{"formula": "HfO₂ (amorphous)", "case": "reaction Hf-O + H2O → Hf-OH + H-O of one molecule with one Hf-O bond, at one 2.48 Å bond picked as typical, with the attacked Hf bonded to 7 O, and the leaving O to 3 Hf at angles of 96° and 138° to the bond", "xc": "r2SCAN+rVV10", "remark": "this method missed its lab check on reaction energies; a learned potential made the glass; other bonds change too; the search is unsure in glasses with a metal; includes a lasting rearrangement of the glass; the search may have missed a lower form", "ΔG of reaction at 25 °C, 1 bar per gas [eV]": 0.25, "ΔG of reaction at 400 °C, 1 bar per gas [eV]": 0.90, "ΔG of reaction at 900 °C, 1 bar per gas [eV]": 1.72}
{"formula": "Si₄₄N₆₂H₂₆ model of a-SiN:H with 20% hydrogen content", "case": "reaction Si-N + H2S → Si-SH + H-N of one molecule with one Si-N bond, at one 1.75 Å bond picked as typical, with the attacked Si bonded to 4 N, and the leaving N to 3 Si at angles of 112° and 124° to the bond", "xc": "r2SCAN+rVV10", "remark": "this method missed its lab check on reaction energies; the glass is a bond-switching model; other bonds change too; the attacked bond doesn't fully break", "ΔG of reaction at 25 °C, 1 bar per gas [eV]": 6.09, "ΔG of reaction at 400 °C, 1 bar per gas [eV]": 6.78, "ΔG of reaction at 900 °C, 1 bar per gas [eV]": 7.66}
{"formula": "hydrogenated amorphous silicon, with 10% H (modelled as H12Si108)", "case": "reaction Si-Si + H2 → Si-H + H-Si of one molecule with one Si-Si bond, at one 2.43 Å bond picked for a low product, with the attacked Si bonded to 4 Si, and the leaving Si to 4 Si at angles of 62°, 91° and 119° to the bond", "xc": "r2SCAN+rVV10", "remark": "this method missed its lab check on reaction energies; a learned potential made the glass; some cells of the glass have a lower form", "ΔG of reaction at 25 °C, 1 bar per gas [eV]": -0.84, "ΔG of reaction at 400 °C, 1 bar per gas [eV]": -0.34, "ΔG of reaction at 900 °C, 1 bar per gas [eV]": 0.32}
{"formula": "amorphous SiO_x network with stoichiometry x = 1.5 (represented by Si₄₄O₆₆)", "case": "reaction Si-Si + NH3 → Si-NH2 + H-Si of one molecule with one Si-Si bond, at one 2.33 Å bond picked as typical, with the attacked Si bonded to 3 O and 1 Si, and the leaving Si to 1 O and 3 Si at angles of 104°, 108° and 114° to the bond", "xc": "r2SCAN+rVV10", "remark": "this method missed its lab check on reaction energies; the glass is a bond-switching model", "ΔG of reaction at 25 °C, 1 bar per gas [eV]": 0.58, "ΔG of reaction at 400 °C, 1 bar per gas [eV]": 1.20, "ΔG of reaction at 900 °C, 1 bar per gas [eV]": 1.97}
{"formula": "amorphous Y2Si2O7", "case": "reaction Y-O + H2O → Y-OH + H-O of one molecule with one Y-O bond, at one 2.26 Å bond picked for a low product, with the attacked Y bonded to 8 O, and the leaving O to 1 Si and 2 Y at angles of 98° and 141° to the bond", "xc": "r2SCAN+rVV10", "remark": "this method missed its lab check on reaction energies; a learned potential made the glass; other bonds change too; the search is unsure in glasses with a metal; the attacked bond doesn't fully break", "ΔG of reaction at 25 °C, 1 bar per gas [eV]": -1.17, "ΔG of reaction at 400 °C, 1 bar per gas [eV]": -0.53, "ΔG of reaction at 900 °C, 1 bar per gas [eV]": 0.28}
{"formula": "amorphous HfAl2O5", "case": "reaction Hf-O + H2O → Hf-OH + H-O of one molecule with one Hf-O bond, at one 2.07 Å bond picked for a low transition state, with the attacked Hf bonded to 7 O, and the leaving O to 2 Al and 1 Hf at angles of 103° and 104° to the bond", "xc": "r2SCAN+rVV10", "remark": "this method missed its lab check on reaction energies; a learned potential made the glass; other bonds change too; the search is unsure in glasses with a metal; the attacked bond doesn't fully break; includes a lasting rearrangement of the glass", "ΔG of reaction at 25 °C, 1 bar per gas [eV]": -0.26, "ΔG of reaction at 400 °C, 1 bar per gas [eV]": 0.36, "ΔG of reaction at 900 °C, 1 bar per gas [eV]": 1.14}
{"formula": "HfSiO₄ (amorphous)", "case": "reaction Hf-O + H2O → Hf-OH + H-O of one molecule with one Hf-O bond, at one 2.01 Å bond picked for a low transition state, with the attacked Hf bonded to 6 O, and the leaving O to 1 Si and 1 Hf at an angle of 103° to the bond", "xc": "r2SCAN+rVV10", "remark": "this method missed its lab check on reaction energies; a learned potential made the glass; other bonds change too; the search is unsure in glasses with a metal; the attacked bond doesn't fully break", "ΔG of reaction at 25 °C, 1 bar per gas [eV]": -0.94, "ΔG of reaction at 400 °C, 1 bar per gas [eV]": -0.34, "ΔG of reaction at 900 °C, 1 bar per gas [eV]": 0.42}
{"formula": "InGaZnO₄ (amorphous)", "case": "reaction Zn-O + HF → Zn-F + H-O of one molecule with one Zn-O bond, at one 2.05 Å bond picked for a low transition state, with the attacked Zn bonded to 4 O, and the leaving O to 2 Ga and 2 Zn at angles of 99°, 113° and 126° to the bond", "xc": "r2SCAN+rVV10", "remark": "this method missed its lab check on reaction energies; a learned potential made the glass; other bonds change too; the search is unsure in glasses with a metal; the molecule falls apart with no barrier", "ΔG of reaction at 25 °C, 1 bar per gas [eV]": -0.06, "ΔG of reaction at 400 °C, 1 bar per gas [eV]": 0.50, "ΔG of reaction at 900 °C, 1 bar per gas [eV]": 1.24}
{"formula": "borophosphosilicate glass with three B and two P to 14 Si (modelled as Si28B6P4O75)", "case": "reaction P-O + HF → P-F + H-O of one molecule with one P-O bond, at one 1.56 Å bond picked as typical, with the attacked P bonded to 4 O, and the leaving O to 1 P and 1 Si at an angle of 151° to the bond", "xc": "r2SCAN+rVV10", "remark": "this method missed its lab check on reaction energies; the glass is a bond-switching model", "ΔG of reaction at 25 °C, 1 bar per gas [eV]": 0.09, "ΔG of reaction at 400 °C, 1 bar per gas [eV]": 0.67, "ΔG of reaction at 900 °C, 1 bar per gas [eV]": 1.43}
{"formula": "amorphous Hf2Si2O5N2", "case": "reaction Si-O + HF → Si-F + H-O of one molecule with one Si-O bond, at one 1.64 Å bond picked for a low transition state and for a low product, with the attacked Si bonded to 3 O and 1 N, and the leaving O to 1 Si and 2 Hf at angles of 90° and 138° to the bond", "xc": "r2SCAN+rVV10", "remark": "this method missed its lab check on reaction energies; a learned potential made the glass; other bonds change too; the search is unsure in glasses with a metal; the attacked bond doesn't fully break", "ΔG of reaction at 25 °C, 1 bar per gas [eV]": -0.53, "ΔG of reaction at 400 °C, 1 bar per gas [eV]": 0.02, "ΔG of reaction at 900 °C, 1 bar per gas [eV]": 0.72}
{"formula": "porous OSG low-k dielectric (SiCOH) with Si:CH3 = 3:2 (represented by Si₂₇C₁₈O₄₅H₅₄)", "case": "reaction Si-CH3 + HCl → Si-Cl + CH4 of one molecule with one Si-CH3 bond, at one 1.84 Å bond picked for a low product, with the attacked Si bonded to 3 O and 1 C, and the leaving C to 3 H and 1 Si at angles of 110°, 111° and 111° to the bond", "xc": "r2SCAN+rVV10", "remark": "this method missed its lab check on reaction energies; the glass is a bond-switching model", "Gibbs energy of reaction ΔrG (25 °C, by-product as a free gas, all partial pressures 1 bar) [eV]": -0.98, "Gibbs energy of reaction ΔrG (400 °C, by-product as a free gas, all partial pressures 1 bar) [eV]": -0.94, "Gibbs energy of reaction ΔrG (900 °C, by-product as a free gas, all partial pressures 1 bar) [eV]": -0.85}
{"formula": "Si₃₀C₁₀O₅₅H₃₀ model of organosilicate glass (SiCOH) with a methyl-to-silicon ratio of 1:3", "case": "reaction Si-O + HCl → Si-Cl + H-O of one molecule with one Si-O bond, at one 1.63 Å bond picked as typical, with the attacked Si bonded to 3 O and 1 C, and the leaving O to 2 Si at an angle of 144° to the bond", "xc": "r2SCAN+rVV10", "remark": "this method missed its lab check on reaction energies; the glass is a bond-switching model", "ΔG of reaction at 25 °C, 1 bar per gas [eV]": 1.65, "ΔG of reaction at 400 °C, 1 bar per gas [eV]": 2.21, "ΔG of reaction at 900 °C, 1 bar per gas [eV]": 2.93}
{"formula": "amorphous hydrogenated silicon carbonitride (a-SiCN:H) containing 39 at.% hydrogen (Si₃₆N₂₂C₂₈H₅₄ model)", "case": "reaction Si-CH3 + HBr → Si-Br + CH4 of one molecule with one Si-CH3 bond, at one 1.87 Å bond picked for a low transition state, with the attacked Si bonded to 1 N and 3 C, and the leaving C to 3 H and 1 Si at angles of 111°, 111° and 112° to the bond", "xc": "r2SCAN+rVV10", "remark": "this method missed its lab check on reaction energies; the glass is a bond-switching model", "Gibbs energy of reaction ΔrG (25 °C, by-product as a free gas, all partial pressures 1 bar) [eV]": -1.22, "Gibbs energy of reaction ΔrG (400 °C, by-product as a free gas, all partial pressures 1 bar) [eV]": -1.18, "Gibbs energy of reaction ΔrG (900 °C, by-product as a free gas, all partial pressures 1 bar) [eV]": -1.10}
{"formula": "hydrogenated amorphous silicon carbide (SiC:H) with 42% H (modelled as Si40C44H60)", "case": "reaction Si-CH3 + H2O → Si-OH + CH4 of one molecule with one Si-CH3 bond, at one 1.88 Å bond picked as typical, with the attacked Si bonded to 4 C, and the leaving C to 3 H and 1 Si at angles of 106°, 108° and 120° to the bond", "xc": "r2SCAN+rVV10", "remark": "this method missed its lab check on reaction energies; the glass is a bond-switching model", "Gibbs energy of reaction ΔrG (25 °C, by-product as a free gas, all partial pressures 1 bar) [eV]": -1.24, "Gibbs energy of reaction ΔrG (400 °C, by-product as a free gas, all partial pressures 1 bar) [eV]": -1.22, "Gibbs energy of reaction ΔrG (900 °C, by-product as a free gas, all partial pressures 1 bar) [eV]": -1.18}
{"formula": "organosilicate glass (SiCOH) with CH2 as a quarter of its bridges (modelled as Si32C16O48H32)", "case": "reaction Si-O + HCl → Si-Cl + H-O of one molecule with one Si-O bond, at one 1.62 Å bond picked as typical, with the attacked Si bonded to 4 O, and the leaving O to 2 Si at an angle of 144° to the bond", "xc": "r2SCAN+rVV10", "remark": "this method missed its lab check on reaction energies; the glass is a bond-switching model; the attacked bond doesn't fully break", "ΔG of reaction at 25 °C, 1 bar per gas [eV]": 1.37, "ΔG of reaction at 400 °C, 1 bar per gas [eV]": 1.95, "ΔG of reaction at 900 °C, 1 bar per gas [eV]": 2.70}
{"formula": "amorphous Si3N4", "case": "reaction Si-N + HCl → Si-Cl + H-N of one molecule with one Si-N bond, at one 1.68 Å bond picked as typical, with the attacked Si bonded to 4 N, and the leaving N to 3 Si at angles of 126° and 137° to the bond", "xc": "r2SCAN+rVV10", "remark": "this method missed its lab check on reaction energies; a learned potential made the glass; other bonds change too; the molecule splits at another bond first; the attacked bond doesn't fully break", "ΔG of reaction at 25 °C, 1 bar per gas [eV]": 4.19, "ΔG of reaction at 400 °C, 1 bar per gas [eV]": 4.83, "ΔG of reaction at 900 °C, 1 bar per gas [eV]": 5.66}
{"formula": "amorphous Nb2O5", "case": "reaction Nb-O + H2O → Nb-OH + H-O of one molecule with one Nb-O bond, at one 2 Å bond picked as typical, with the attacked Nb bonded to 6 O, and the leaving O to 2 Nb at an angle of 163° to the bond", "xc": "r2SCAN+rVV10", "remark": "this method missed its lab check on reaction energies; a learned potential made the glass; other bonds change too; the search is unsure in glasses with a metal; the attacked bond doesn't fully break", "ΔG of reaction at 25 °C, 1 bar per gas [eV]": 0.73, "ΔG of reaction at 400 °C, 1 bar per gas [eV]": 1.36, "ΔG of reaction at 900 °C, 1 bar per gas [eV]": 2.16}
{"formula": "amorphous hydrogenated silicon carbonitride (a-SiCN:H) containing 21 at.% hydrogen (Si₄₆N₃₂C₂₆H₂₈ model)", "case": "reaction Si-H + NH3 → Si-NH2 + H2 of one molecule with one Si-H bond, at one 1.48 Å bond picked as typical, with the attacked Si bonded to 1 H, 1 N and 2 C, and the leaving H to 1 Si", "xc": "r2SCAN+rVV10", "remark": "this method missed its lab check on reaction energies; the glass is a bond-switching model; this glass's gap and easiest reactions may be those of defects", "Gibbs energy of reaction ΔrG (25 °C, by-product as a free gas, all partial pressures 1 bar) [eV]": 0.01, "Gibbs energy of reaction ΔrG (400 °C, by-product as a free gas, all partial pressures 1 bar) [eV]": 0.13, "Gibbs energy of reaction ΔrG (900 °C, by-product as a free gas, all partial pressures 1 bar) [eV]": 0.24}
{"formula": "GeO₂ (amorphous)", "case": "reaction Ge-O + HF → Ge-F + H-O of one molecule with one Ge-O bond, at one 1.76 Å bond picked as typical, with the attacked Ge bonded to O at 1.74, O at 1.76, O at 1.76 and O at 1.77 Å, and the leaving O to 2 Ge at an angle of 126° to the bond", "xc": "r2SCAN+rVV10", "remark": "this method missed its lab check on reaction energies; a learned potential made the glass; the attacked bond doesn't fully break", "ΔG of reaction at 25 °C, 1 bar per gas [eV]": 0.42, "ΔG of reaction at 400 °C, 1 bar per gas [eV]": 1.02, "ΔG of reaction at 900 °C, 1 bar per gas [eV]": 1.79}
{"formula": "Zr₂Al₂O₇ (amorphous)", "case": "reaction Al-O + HF → Al-F + H-O of one molecule with one Al-O bond, at one 1.74 Å bond picked for a low transition state, with the attacked Al bonded to 4 O, and the leaving O to 2 Al and 1 Zr at angles of 115° and 129° to the bond", "xc": "r2SCAN+rVV10", "remark": "this method missed its lab check on reaction energies; a learned potential made the glass; other bonds change too; the search is unsure in glasses with a metal; the molecule splits at another bond first; the attacked bond doesn't fully break", "ΔG of reaction at 25 °C, 1 bar per gas [eV]": -0.42, "ΔG of reaction at 400 °C, 1 bar per gas [eV]": 0.17, "ΔG of reaction at 900 °C, 1 bar per gas [eV]": 0.94}
{"formula": "SiCO glass without hydrogen (carbon content 9 at.%, represented by Si₄₂C₁₀O₆₄)", "case": "reaction Si-C + H2O → Si-OH + H-C of one molecule with one Si-C bond, at one 2.05 Å bond picked for a low transition state, with the attacked Si bonded to 2 O and 2 C, and the leaving C to 4 Si at angles of 100°, 101° and 113° to the bond", "xc": "r2SCAN+rVV10", "remark": "this method missed its lab check on reaction energies; the glass is a bond-switching model", "ΔG of reaction at 25 °C, 1 bar per gas [eV]": -0.49, "ΔG of reaction at 400 °C, 1 bar per gas [eV]": 0.17, "ΔG of reaction at 900 °C, 1 bar per gas [eV]": 1.02}
{"formula": "SiOCN glass (H atomic fraction 11%, model stoichiometry Si₄₀O₄₀N₁₈C₁₀H₁₄)", "case": "reaction Si-N + H2O → Si-OH + H-N of one molecule with one Si-N bond, at one 1.76 Å bond picked as typical, with the attacked Si bonded to 2 O and 2 N, and the leaving N to 3 Si at angles of 119° and 124° to the bond", "xc": "r2SCAN+rVV10", "remark": "this method missed its lab check on reaction energies; the glass is a bond-switching model; includes a lasting rearrangement of the glass", "ΔG of reaction at 25 °C, 1 bar per gas [eV]": 0.90, "ΔG of reaction at 400 °C, 1 bar per gas [eV]": 1.55, "ΔG of reaction at 900 °C, 1 bar per gas [eV]": 2.38}
{"formula": "La₂O₃ (amorphous)", "case": "reaction La-O + HF → La-F + H-O of one molecule with one La-O bond, at one 2.48 Å bond picked as typical, with the attacked La bonded to 7 O, and the leaving O to 4 La at angles of 93°, 98° and 103° to the bond", "xc": "r2SCAN+rVV10", "remark": "this method missed its lab check on reaction energies; a learned potential made the glass; other bonds change too; the search is unsure in glasses with a metal; the molecule falls apart with no barrier; the attacked bond doesn't fully break", "ΔG of reaction at 25 °C, 1 bar per gas [eV]": -0.90, "ΔG of reaction at 400 °C, 1 bar per gas [eV]": -0.28, "ΔG of reaction at 900 °C, 1 bar per gas [eV]": 0.51}
{"formula": "amorphous Sc2O3", "case": "reaction Sc-O + H2O → Sc-OH + H-O of one molecule with one Sc-O bond, at one 2.11 Å bond picked for a low transition state and for a low product, with the attacked Sc bonded to 6 O, and the leaving O to 4 Sc at angles of 101°, 104° and 113° to the bond", "xc": "r2SCAN+rVV10", "remark": "this method missed its lab check on reaction energies; a learned potential made the glass; other bonds change too; the search is unsure in glasses with a metal; the attacked bond doesn't fully break", "ΔG of reaction at 25 °C, 1 bar per gas [eV]": -0.44, "ΔG of reaction at 400 °C, 1 bar per gas [eV]": 0.19, "ΔG of reaction at 900 °C, 1 bar per gas [eV]": 1.00}
{"formula": "carbon-doped oxide (SiCOH) with one CH3 per Si (amorphous Si₂₂C₂₂O₃₃H₆₆ model)", "case": "reaction Si-O + HF → Si-F + H-O of one molecule with one Si-O bond, at one 1.63 Å bond picked for a low product, with the attacked Si bonded to 3 O and 1 C, and the leaving O to 2 Si at an angle of 135° to the bond", "xc": "r2SCAN+rVV10", "remark": "this method missed its lab check on reaction energies; the glass is a bond-switching model", "ΔG of reaction at 25 °C, 1 bar per gas [eV]": -0.32, "ΔG of reaction at 400 °C, 1 bar per gas [eV]": 0.23, "ΔG of reaction at 900 °C, 1 bar per gas [eV]": 0.92}
{"formula": "Si₄O₅N₂ (amorphous)", "case": "reaction Si-O + H2O → Si-OH + H-O of one molecule with one Si-O bond, at one 1.64 Å bond picked for a low transition state, with the attacked Si bonded to 3 O and 1 N, and the leaving O to 2 Si at an angle of 94° to the bond", "xc": "r2SCAN+rVV10", "remark": "this method missed its lab check on reaction energies; a learned potential made the glass", "ΔG of reaction at 25 °C, 1 bar per gas [eV]": -0.32, "ΔG of reaction at 400 °C, 1 bar per gas [eV]": 0.27, "ΔG of reaction at 900 °C, 1 bar per gas [eV]": 1.00}
{"formula": "Si₂N₂O (amorphous)", "case": "reaction Si-N + HBr → Si-Br + H-N of one molecule with one Si-N bond, at one 1.72 Å bond picked for a low transition state, with the attacked Si bonded to 1 O and 3 N, and the leaving N to 3 Si at angles of 87° and 122° to the bond", "xc": "r2SCAN+rVV10", "remark": "this method missed its lab check on reaction energies; a learned potential made the glass; the attacked bond doesn't fully break", "ΔG of reaction at 25 °C, 1 bar per gas [eV]": 0.99, "ΔG of reaction at 400 °C, 1 bar per gas [eV]": 1.59, "ΔG of reaction at 900 °C, 1 bar per gas [eV]": 2.37}
{"formula": "P2O5-SiO2 glass with an atomic ratio Si:P of 8:1 (model composition Si₃₂P₄O₇₄)", "case": "reaction P=O + NH3 → P(NH2)-OH of one molecule with one P=O bond, at one 1.45 Å bond picked as typical, with the attacked P bonded to 4 O, and the double bond's O to 1 P", "xc": "r2SCAN+rVV10", "remark": "this method missed its lab check on reaction energies; the glass is a bond-switching model; other bonds change too", "ΔG of reaction at 25 °C, 1 bar per gas [eV]": 1.17, "ΔG of reaction at 400 °C, 1 bar per gas [eV]": 1.83, "ΔG of reaction at 900 °C, 1 bar per gas [eV]": 2.67}
{"formula": "SiBCN glass (H atomic fraction 8%, model stoichiometry Si₂₈B₂₄N₅₄C₈H₁₀)", "case": "reaction B-C + HF → B-F + H-C of one molecule with one B-C bond, at one 1.55 Å bond picked for a low transition state, with the attacked B bonded to 2 N and 1 C, and the leaving C to 3 B and 1 Si at angles of 93°, 99° and 105° to the bond", "xc": "r2SCAN+rVV10", "remark": "this method missed its lab check on reaction energies; the glass is a bond-switching model; this glass's gap and easiest reactions may be those of defects", "ΔG of reaction at 25 °C, 1 bar per gas [eV]": -0.12, "ΔG of reaction at 400 °C, 1 bar per gas [eV]": 0.47, "ΔG of reaction at 900 °C, 1 bar per gas [eV]": 1.23}
{"formula": "amorphous SiO2 with one OH group to six Si (modelled as Si36O75H6)", "case": "reaction Si-O + HCl → Si-Cl + H-O of one molecule with one Si-O bond, at one 1.59 Å bond picked as typical, with the attacked Si bonded to 4 O, and the leaving O to 2 Si at an angle of 172° to the bond", "xc": "r2SCAN+rVV10", "remark": "this method missed its lab check on reaction energies; the glass is a bond-switching model; the attacked bond doesn't fully break", "ΔG of reaction at 25 °C, 1 bar per gas [eV]": 1.67, "ΔG of reaction at 400 °C, 1 bar per gas [eV]": 2.27, "ΔG of reaction at 900 °C, 1 bar per gas [eV]": 3.04}
{"formula": "SiO₂ (amorphous)", "case": "reaction Si-O + HF → Si-F + H-O of one molecule with one Si-O bond, at one 1.62 Å bond picked as typical, with the attacked Si bonded to 4 O, and the leaving O to 2 Si at an angle of 128° to the bond", "xc": "r2SCAN+rVV10", "remark": "this method missed its lab check on reaction energies; a learned potential made the glass", "ΔG of reaction at 25 °C, 1 bar per gas [eV]": 0.73, "ΔG of reaction at 400 °C, 1 bar per gas [eV]": 1.29, "ΔG of reaction at 900 °C, 1 bar per gas [eV]": 2.00}
{"formula": "Ta₂O₅ (amorphous)", "case": "reaction Ta-O + H2 → Ta-H + H-O of one molecule with one Ta-O bond, at one 1.95 Å bond picked as typical, with the attacked Ta bonded to 6 O, and the leaving O to 2 Ta at an angle of 145° to the bond", "xc": "r2SCAN+rVV10", "remark": "this method missed its lab check on reaction energies; a learned potential made the glass; other bonds change too; the search is unsure in glasses with a metal; reducing the cations instead may be far more favourable; the attacked bond doesn't fully break", "ΔG of reaction at 25 °C, 1 bar per gas [eV]": 1.96, "ΔG of reaction at 400 °C, 1 bar per gas [eV]": 2.49, "ΔG of reaction at 900 °C, 1 bar per gas [eV]": 3.21}